{"compound": "Al7P2Sb5", "space_group": "R3m", "method": "DFT (r2SCAN)", "remark": "without LO-TO splitting", "highest optical phonon frequency at Γ [cm-1]": 435}
{"compound": "In4AlPAs4", "space_group": "Imm2", "system": "at 3 GPa", "method": "CHGNet 0.3.0 (machine-learned potential)", "remark": "without LO-TO splitting", "highest optical phonon frequency at Γ [cm-1]": 300}
{"compound": "BaMg2As2", "space_group": "Fddd", "method": "WC", "remark": "doubtful: it includes the strain energy of another functional's geometry", "relative total energy (I4/mmm phase taken as zero) [meV/atom]": 35.44}
{"compound": "NaCuC2", "space_group": "P4/mmm", "method": "rev-vdW-DF2", "lowest zone-centre optic mode frequency (negative when imaginary) [cm-1]": 101.6}
{"compound": "HgSb2Se2Cl2", "space_group": "C2/m", "method": "WC", "theoretical bandgap [eV]": 0.80}
{"compound": "Ti3C2Ge", "space_group": "P63/mmc", "system": "under biaxial strain of +1.6% in the (0001) plane, other dimensions fixed", "method": "HISS+SOC", "N(E) within ~0.4 eV of EF [states/eV per atom]": 0.260}
{"compound": "Mg6ZrS8", "space_group": "Fm-3m", "method": "DFT-PBEsol", "remark": "without LO-TO splitting", "highest optical phonon frequency at Γ [cm-1]": 357}
{"compound": "NiAs-type MgS", "space_group": "P63/mmc", "method": "DSH", "theoretical bandgap [eV]": 5.04}